[DFT-PBEsol] H₄MnSb₃NS₆ [R3, No. 146]: net magnetization = 0.33 μB/atom
[optB88-vdW] Ca₃La₆BC₂Pb₃ [C2/m, No. 12]: average DOS within approximately ±0.4 eV of the Fermi level = 0.496 states/eV per atom
[WC] Ga₄Sb₄P₅As₃ [Pmm2, No. 25]: calculated electronic band gap = 0.00 eV
[r2SCAN+rVV10] TiWSr₂O₆ [C2/m, No. 12]: average DOS within approximately ±0.2 eV of the Fermi level = 0.280 states/eV per atom